Computed values

At the DFT-PBEsol level, Ni₇PdSi₄ [I4̄2m] shows an E_f of -0.4 eV per atom.
At the PBEsol+SOC level, EuRhGa [P4/nmm] shows a density of states within about 0.2 eV of the Fermi energy of 1.654 states/eV per atom, a largest atomic spin magnetic moment of 6.505 μB and a largest orbital moment magnitude on any atom of 0.429 μB.
According to DFT-r2SCAN, GaIn₃As₄ [P2/m] (at a pressure of 1.5 GPa) has a longest Ga–X distance (X = first-shell neighbor) of 2.737 Å and a ΔV/V_0 of -1.958 %.
At the DFT-r2SCAN level, CaAg₂Ge₂ [I4/mmm] shows a density of states within about 0.2 eV of the Fermi energy of 0.283 states/eV per atom.
According to DFT-PBEsol, CaRh₂Sn₂ [Fmmm] has a calculated E_gap of 0.0 eV.
At the DFT-r2SCAN level, SrPtP [P6̄m2] shows a density of states within about 0.2 eV of the Fermi energy of 0.389 states/eV per atom and a Fermi-surface average of v_F of 7.090 10⁵ m/s.
At the DFT-HSE06 level, PbSn₅Te₆ [C2/m] (remark: doubtful) shows a hole effective mass m_h* harmonically averaged over directions of 0.048 m0.
According to M06-SX, TaTiNbAu [P4mm] has a density of states within about 0.2 eV of the Fermi energy of 0.554 states/eV per atom and a Fermi-surface average of v_F of 5.587 10⁵ m/s.
According to DFT-PBEsol, Lu2NbBiO8 [C2] has an ε_s of 28.
At the DFT-r2SCAN level, Cu3Au-type Pt₃Cd (remark: without LO-TO splitting) shows a highest Γ-point phonon frequency of 187 1/cm.
According to DFT-PBEsol, MgZnHg₂O₄ [P1̄] has a hole effective mass m_h* harmonically averaged over directions of 1.169 m0, a G_Hill of 34.48 GPa, a Young's modulus (Voigt–Reuss–Hill average) of 92.43 GPa, a highest zone-center phonon frequency of the computed cell of 621.4 1/cm, a formation energy referenced to the C2/c phases of MgHgO₂ and ZnHgO₂ of 0.257 meV per atom and a Hill-averaged Poisson ratio of 0.340.
At the HISS level, Zr2AgAuZn2 [P-6m2] (at 7.5 GPa) shows a calculated E_gap of 0.0 eV.